Q: What does LDA give for tetragonal (P42/nmc) HfO2 with Sr on 3.12% of the cation sites, compensating vacancies on 1.56% of the O sites and uncompensated vacancies on 3.12% of the O sites (stress-free, one quasi-random Hf31SrO61 cell) (remark: the same calculation in r2SCAN+rVV10 missed its lab check; the tetragonal cell is distorted, and is tetragonal only on average)?
A: The relative energy (polar Pca2_1 phase = 0) is 30.0 meV per formula unit.

Task: estimate the rev-vdW-DF2 result for the band of the N-H stretch of hydrogen-bonded NH bonded to Mo and Si (one mode per cell) at the reacting site after the step N-H* + Mo(NtBu)2(NMe2)2 → N-Mo(NtBu)2(NMe2)* + HNMe2 on (0001) surface of β-Si3N4 bearing 6.0 NH2 and 6.0 NH per square nanometer (1.5 nm² cell) (remark: such values missed their lab check in r2SCAN+rVV10; the product may have lower forms).
Answer: vibrational frequency in the harmonic approximation 3217 1/cm

Q: What does PBEsol on HSE06 geometries give for Mn substituting for Sn (Mn_{Sn}) in cassiterite (SnO2) (charge +1, spin 2, about C2v symmetry, nucleus: Mn with 6 O at 1.85 to 2.05 Å, part of the defect and with the most spin)?
A: The ∫(ρ↑ − ρ↓) dV over the atom's Voronoi cell is 2.711 electrons.

Task: estimate the r2SCAN-D4/SMD//B3LYP-D4 with no outer waters result for the aqueous conversion of [Hf(C2H3O2)(OH)2(H2O)4]⁺ (distorted dodecahedral, singlet, ligand bound by 2 carboxyl O) to [Hf(C2H3O2)(OH)2(H2O)2]⁺ (octahedral, singlet, ligand bound by 2 carboxyl O) (balanced by liquid water; ligand, in any protonation state: acetate) (remark: not checked against measurements).
Answer: standard Gibbs free energy change at 25 °C 7.3 kJ/mol

Q: What does transition-state theory on RPBE//r2SCAN+rVV10 give for the reaction Al(CH3)3(g) → Al(CH3)2* + CH3* (dissociative adsorption; Al(CH3)2 goes to the Sb atom and CH3 to the Al atom) at two bonded surface atoms (bare Al and bare Sb) on clean AlSb(110) (1.61 nm² cell) (remark: r2SCAN+rVV10 missed its lab check on barriers)?
A: The log10 of the gas-surface reaction rate in s⁻¹ per free site at a reactant gas pressure of 1 Torr and 700 °C is 0.6.

Q: What does HSE06 on r2SCAN geometries give for an O atom (bonded to 2 In and 1 Ga; 2.45 Å from the defect) at interstitial H (charge -1; as a hydroxyl; nearest metals Ga at 2.6 Å, In at 2.7 Å, In at 2.7 Å, In at 2.8 Å and Ga at 3.0 Å) in amorphous indium gallium oxide with an atomic In:Ga ratio of 2:1 (remark: such values missed their lab check; a learned potential made the glass; it may ionize in a larger cell; metals trap two of the electrons, and in HSE06 such forms are almost never as stable as charge +1)?
A: The C_Q(¹⁷O) is 5.15 MHz.

Task: estimate the TASK on r2SCAN geometries result for InN:Ge (P6₃mc) with [Ge] = 8.9×10²⁰ cm⁻³ (2.78% of In sites) (periodic array of neutral dopants, at the undoped r2SCAN lattice, no spin-orbit coupling) (remark: not checked against measurements).
Answer: v_doped/v_undoped (band velocity at the Fermi surface, supercell folding corrected) 1, band-unfolding weight on the Fermi surface 97 %, Ge band character at E_F 1.2 % and replaced-atom character of the undoped band at the Fermi surface 1.1 %

Task: estimate the r2SCAN+rVV10 result for the band of the bend of OH bonded to Ge (4 modes per cell) at the reacting site before the step O-H* + HfCl4 → O-HfCl3* + HCl on OH/H-terminated Ge(100)-(2×1) (one of each per dimer, all OH on the same side of the dimer row) (1.3 nm² cell) (remark: not checked against measurements).
Answer: IR intensity per cell with the field normal to the surface 140 km/mol

Task: estimate the DD-r2SCAN result for Os substituting for Al (Os_{Al}) in w-AlN (net spin 1 μB at charge 0 and 2 μB at charge -1) (remark: such values missed their lab check).
Answer: E_em for electron capture at q = 0 (vertical, if radiative) 1.61 eV, E_opt (vertical), electron photoionization to the conduction band from charge -1 3.04 eV, classical (Franck-Condon) emission energy for radiative hole capture at charge -1 3.60 eV and vertical optical ionization energy, hole to the valence band, initial charge state 0 5.04 eV

Task: estimate the r2SCAN+rVV10 result for Ru_5 on α-cristobalite SiO2(101) with 4.9 Cl/nm² (remark: this method missed its lab check; reactions weren't searched for, so a lower one may exist).
Answer: energy of the surface-bond-breaking configuration relative to the lowest-energy intact configuration -2.07 eV

Q: What does transition-state theory on RPBE with r2SCAN+rVV10's prefactor give for an isolated Al adatom at an Cu-alloyed A-type step edge on Al(111) (Cu in alternate edge sites) (remark: the same calculation in r2SCAN+rVV10 missed its lab check on barriers; the added element's arrangement is assumed; the prefactor is assumed, and may be tenfold off; only a scale, as the barrier is under 3 kT)?
A: The single-path rate of adatom descent at the step via atomic exchange at 25 °C is 2.9e+12 s⁻¹, the single-path rate of adatom descent at the step via atomic exchange at 100 °C is 3e+12 s⁻¹, the single-path rate of adatom descent at the step via atomic exchange at 250 °C is 3.1e+12 s⁻¹ and the single-path rate of adatom descent at the step via atomic exchange at 400 °C is 3.1e+12 s⁻¹.

Q: What does G0W0@ωB97X-D3(BJ)//ωB97X-D3(BJ) give for gaseous AuMe2(PMe3) (name: dimethyl(trimethylphosphine)gold) (remark: not checked against measurements)?
A: The binding energy of the occupied level numbered 19 from the HOMO, degenerate sets counted once is 15.5 eV, the binding energy of the occupied level numbered 20 from the HOMO, degenerate sets counted once is 15.9 eV, the binding energy of the occupied level numbered 21 from the HOMO, degenerate sets counted once is 18.6 eV, the binding energy of the occupied level numbered 22 from the HOMO, degenerate sets counted once is 20.5 eV, the binding energy of the occupied level numbered 23 from the HOMO, degenerate sets counted once is 20.9 eV and the binding energy of the occupied level numbered 24 from the HOMO, degenerate sets counted once is 21.4 eV.

Task: estimate the transition-state theory with Eckart tunneling on PW6B95-D3(BJ)//ωB97X-D3(BJ) result for the gas-phase reaction MoCl5 + SiH3OH → Mo(OSiH3)Cl4 + HCl (second reactant: a molecular model of a lone silanol, in its smallest model; surface modeled: silica) (remark: not checked against measurements).
Answer: log₁₀[k_∞(100 °C)/(cm³ molec⁻¹ s⁻¹)] -16.5, log₁₀[k_∞(200 °C)/(cm³ molec⁻¹ s⁻¹)] -16.2, log₁₀[k_∞(300 °C)/(cm³ molec⁻¹ s⁻¹)] -16.0 and log₁₀[k_∞(400 °C)/(cm³ molec⁻¹ s⁻¹)] -15.8

Task: estimate the HSE06 at r2SCAN's lattice result for a Mg–F defect pair (Mg_{Ga}–F_{i}) in hexagonal GaN (charge 0, Cs symmetry, local vibrational mode: the 2nd highest of 6, mostly of atoms other than the defect's F and Mg) (remark: may lie within the host's longitudinal optical band).
Answer: vibrational frequency in the harmonic approximation 768 1/cm

Task: estimate the r2SCAN result for a Hf–H defect pair (Hf_{Zr}–H_{i}) in monoclinic ZrO2 (space group P21/c) (charge -1, atom: Hf with 7 O at 2.05 to 2.24 Å, part of the defect).
Answer: ground-state q_Bader(Hf) 2.64 e

Q: What does RPBE on r2SCAN geometries give for Rh substituting for C (Rh_{C}) in C1 Hf1 (space group Fm-3m) (remark: not checked against measurements)?
A: The solution energy of Rh relative to bulk Rh and diamond is 4.67 eV.

Task: estimate the HSE06 (relaxed in HSE06) result for an O vacancy with one H inside, in amorphous InSnO (cation ratio In:Sn = 9:1) (remark: a learned potential made the glass; not checked against measurements).
Answer: reaction energy per H for filling the vacancy with H from H2(g), standard deviation over sites (q = 0 empty, q = +1 filled, E_F at CBM) 0.29 eV and reaction energy per H for filling the vacancy with H from H2(g), standard deviation over sites (q = +2 empty, q = +1 filled, E_F at CBM) 0.34 eV

Q: What does r2SCAN ΔSCF on r2SCAN+rVV10 geometries give for a C atom (bonded to 3 C and O) of intact adsorbed tBuOH on adsorbate-free Mo(110) (coverage 0.89 per nm²) (remark: not checked against measurements)?
A: The core-level C 1s binding-energy shift (relative to C bonded to O and 3 C in gaseous tBuOH, after adding the adsorbate-free surface's work function) is -0.44 eV, the initial-state part of the C 1s shift (relative to C bonded to O and 3 C in gaseous tBuOH, after adding the adsorbate-free surface's work function) is 2.03 eV and the final-state (screening) part of the C 1s shift (relative to C bonded to O and 3 C in gaseous tBuOH, after adding the adsorbate-free surface's work function) is -2.47 eV.

Q: What does rev-vdW-DF2 give for the oxygen adatom on the (10-15) face of ruthenium with a pre-existing adlayer of 1.8 2,4-pentanedionate ligands per nm² (1.69 nm² cell, acac: acetylacetonate)?
A: The Bader charge on the adsorbate (net) is -0.83 e, the work function shift upon adsorption is 0.24 eV and the highest harmonic vibrational frequency of the adsorbate is 552 1/cm.

Task: estimate the rev-vdW-DF2 result for CCC* on Al/Cu-terminated η2-CuAl(001), Miller indices in the b < c < a setting.
Answer: Bader charge on the adsorbate (net) -2.70 e, work-function difference between the surface with and without the adsorbate, one adsorbate per 1.23 nm² 0.26 eV and highest harmonic vibrational frequency of the adsorbate 1586 1/cm

Task: estimate the r2SCAN on r2SCAN+rVV10 geometries result for the reaction As-Se + NH3 → As-NH2 + H-Se of one molecule with one As-Se bond in glassy As2Se3 (at one 2.5 Å bond picked as typical, with the attacked As bonded to 3 Se, and the leaving Se to 2 As at an angle of 88° to the bond) (remark: barely checked against measurements; a learned potential made the glass; probably about 0.2 eV too low, to judge by coupled cluster on molecules; the attacked bond doesn't fully break).
Answer: transition-state energy relative to the gas-phase molecule and pristine glass 1.52 eV and reaction barrier measured from the molecule's most stable state beside the bond 1.25 eV

Task: estimate the r2SCAN+rVV10 result for tetragonal-phase ZrO2 (P42/nmc) with substitutional carbon on 3.12% of the anion sublattice and 3.12% of oxygen sites left empty as compensating vacancies (stress-free, Zr32C2O60 cell).
Answer: effective number of nearest neighbors of Zr 6.7, mean interatomic distance from Zr to its bonded neighbors 2.165 Å, effective number of nearest neighbors of O 3.5, mean interatomic distance from O to its bonded neighbors 2.164 Å, effective number of nearest neighbors of C 4.0 and mean interatomic distance from C to its bonded neighbors 2.167 Å

Q: What does HSE06 give for Be substituting for Si (Be_{Si}) in 3C-SiC (3C polytype, charge -1, spin 1/2, about C3v symmetry, nucleus: Si with 4 C at 1.86 to 1.90 Å, 4.87 Å from the atom with the most spin, mean of 3 alike) (remark: the isotropic part lacks core polarization)?
A: The ²⁹Si A-tensor principal component of least magnitude is -3.26 MHz, the ²⁹Si hyperfine parameter A_2 (principal values ordered by magnitude) is -3.47 MHz and the largest-magnitude principal value of the ²⁹Si hyperfine tensor is -8.23 MHz.

Q: What does RPBE//rev-vdW-DF2 give for the reaction Ti(N(CH3)2)3(Cp)* → Ti(N(CH3)2)3* + (Cp)* on N/Ti-terminated TiN(100) (remark: the saddle is mainly another motion than the bond's breaking)?
A: The TS energy vs. gas-phase reactant is 2.25 eV.